rev-vdW-DF2 run on amorphous SiO2 with 4.1 OH/nm², band of the antisymmetric Si-O stretch of O bonded to two Si (one mode per cell) at the reacting site before the step O-H* + O-Si(nPr)Cl2* → (O)2Si(nPr)Cl* + HCl (earlier: Si(nPr)Cl3 binds at O-H and loses Cl as HCl), simulation cell of 1.5 nm² (remark: not checked against measurements; one small patch, and a learned potential made the glass) finished: IR intensity per cell from the dynamic dipole normal to the surface = 170 km/mol